| compound | system | method | remark | result |
|---|---|---|---|---|
| bare Mo(110) | one impact of a neutral 25 eV Xe atom, incident along the normal, on a line that passes 0.87 Å from Mo at the top and 0.84 Å from Mo 2.1 Å below the top, slab at 0 K, depths below the host's highest atom, negative above it | r2SCAN molecular dynamics | one trajectory, not a mean | distance from the projectile to its nearest atom (at 1.3 fs) 4.60 Å; distance from the projectile to its nearest atom (at 11.6 fs) 3.99 Å; distance from the projectile to its nearest atom (at 22.3 fs) 3.36 Å; distance from the projectile to its nearest atom (at 33 fs) 2.74 Å; distance from the projectile to its nearest atom (at 44 fs) 2.15 Å; distance from the projectile to its nearest atom (at 54.6 fs) 1.92 Å |
| β-Si3N4(0001) (6.0 NH2/nm², 6.0 NH/nm²) after adding 5.3 HCl/nm² | one impact of a neutral 25 eV Ar atom, incident along the normal, on a line that passes 1.56 Å from Cl 2.5 Å above the top and 0.60 Å from H 0.7 Å above the top, slab at 0 K, depths below the host's highest atom, negative above it | r2SCAN molecular dynamics | one trajectory, not a mean | distance from the projectile to its nearest atom (at 426.2 fs) 3.92 Å |
| fluorinated monoclinic HfO2(-111), with 18.3 F per nm², after adding 3.1 HF per nm² | one impact of a neutral 25 eV Ar atom, normal incidence aimed 1.60 Å from one F and 0.76 Å from another, these lying 2.5 Å and 3.6 Å below the top respectively, slab at 0 K, host's highest atom as depth zero with negative values above it | r2SCAN molecular dynamics | one trajectory, not a mean | distance from the projectile to its nearest atom (at 36.8 fs) 2.04 Å; distance from the projectile to its nearest atom (at 43 fs) 1.82 Å; distance from the projectile to its nearest atom (at 48.4 fs) 1.63 Å; distance from the projectile to its nearest atom (at 88.4 fs) 2.47 Å; distance from the projectile to its nearest atom (at 185.9 fs) 2.65 Å; distance from the projectile to its nearest atom (at 286.4 fs) 3.11 Å |
| pristine (100) facet of TiN | one impact of a neutral 35 eV Ar atom, 0° (normal) incidence, 1.08 Å from N at the surface top and 1.12 Å from Ti 0.2 Å below the top, 0 K, depth below the topmost host atom, negative for positions above it | r2SCAN molecular dynamics | one trajectory, not a mean | distance from the projectile to its nearest atom (at 30.2 fs) 1.66 Å; distance from the projectile to its nearest atom (at 50.6 fs) 2.13 Å; distance from the projectile to its nearest atom (at 104.2 fs) 2.55 Å; distance from the projectile to its nearest atom (at 135.1 fs) 3.14 Å; distance from the projectile to its nearest atom (at 149.7 fs) 3.26 Å; distance from the projectile to its nearest atom (at 178.3 fs) 3.74 Å |
| pristine (100) facet of MgO | one impact of a neutral 25 eV H atom, θ = 0°, impact parameters 1.09 Å to the topmost O and 1.11 Å to the topmost Mg, T = 0 K, depth z positive into the slab from the highest host atom, z < 0 above it | r2SCAN molecular dynamics | one trajectory, not a mean | distance from the projectile to its nearest atom (at 34.1 fs) 3.18 Å |
| two-dimensional MoS2 monolayer | one impact of a neutral 25 eV Kr atom, normal impact, aim point at in-plane distances of 1.44 and 1.89 Å from two outermost-layer S atoms, sample at 0 K, depths referenced to the topmost host atom, negative outward | r2SCAN molecular dynamics | one trajectory, not a mean | distance from the projectile to its nearest atom (at 95 fs) 2.48 Å; distance from the projectile to its nearest atom (at 167.2 fs) 2.42 Å; distance from the projectile to its nearest atom (at 186 fs) 2.63 Å; distance from the projectile to its nearest atom (at 201.9 fs) 3.04 Å; distance from the projectile to its nearest atom (at 231.7 fs) 3.73 Å |
| clean Si0.5Ge0.5(100) p(2x2) slab with tilted dimers | one impact of a neutral 50 eV Ar atom, θ = 75°, impact parameters 1.37 Å to Ge at 1.4 Å below the top and 1.78 Å to Si at 0.9 Å below the top, T = 0 K, depth z positive into the slab from the highest host atom, z < 0 above it | r2SCAN molecular dynamics | one trajectory, not a mean | distance from the projectile to its nearest atom (at 0.8 fs) 3.91 Å; distance from the projectile to its nearest atom (at 5 fs) 3.59 Å; distance from the projectile to its nearest atom (at 9.2 fs) 3.37 Å; distance from the projectile to its nearest atom (at 13.4 fs) 3.27 Å; distance from the projectile to its nearest atom (at 17.6 fs) 3.29 Å; distance from the projectile to its nearest atom (at 21.8 fs) 3.45 Å |
| Si(100)-(2×1), with one H on each dimer atom, after adding 5.1 HCl per nm² | one impact of a neutral 25 eV Ar atom, normal incidence, aimed 0.1 Å from the highest Si atom, on a line passing 1.65 Å from an Cl 1.1 Å above the top and 0.10 Å from an Si at the top, slab at 0 K, depths below the host's highest atom, negative above it | r2SCAN molecular dynamics | one trajectory, not a mean | distance from the projectile to its nearest atom (at 45.7 fs) 2.23 Å; distance from the projectile to its nearest atom (at 69.9 fs) 2.94 Å; distance from the projectile to its nearest atom (at 92.1 fs) 3.71 Å |
| amorphous SiO2 with 1.4 free OH per nm² | one impact of a neutral 25 eV Ne atom, incident along the normal, aimed at a point 0.1 Å from the highest Si atom, on a line that passes 1.28 Å from O at the top and 1.96 Å from H 0.1 Å above the top, slab at 0 K, depths below the host's highest atom, negative above it | r2SCAN molecular dynamics | one trajectory, not a mean; a learned potential made the glass | distance from the projectile to its nearest atom (at 30.1 fs) 2.01 Å; distance from the projectile to its nearest atom (at 37.6 fs) 2.33 Å; distance from the projectile to its nearest atom (at 45.1 fs) 2.82 Å |
| pristine monoclinic ZrO2(-111) | one impact of a neutral 25 eV Ar atom, incidence along the surface normal, impact parameter 0.79 Å with respect to O at 1.2 Å depth and 1.61 Å with respect to Zr at 1.2 Å depth, surface temperature 0 K, depth counted downward from the top host atom | r2SCAN molecular dynamics | one trajectory, not a mean | distance from the projectile to its nearest atom (at 34.8 fs) 1.87 Å; distance from the projectile to its nearest atom (at 51.6 fs) 2.20 Å; distance from the projectile to its nearest atom (at 115.3 fs) 2.80 Å; distance from the projectile to its nearest atom (at 152.6 fs) 2.95 Å; distance from the projectile to its nearest atom (at 188.5 fs) 3.56 Å; distance from the projectile to its nearest atom (at 225.1 fs) 4.36 Å |
| bare W(110) | one impact of a neutral 50 eV Ar atom, incident along the normal, on a line that passes 1.57 Å from W at the top and 1.69 Å from W at the top, slab at 0 K, depths below the host's highest atom, negative above it | r2SCAN molecular dynamics | one trajectory, not a mean | distance from the projectile to its nearest atom (at 108.4 fs) 4.63 Å |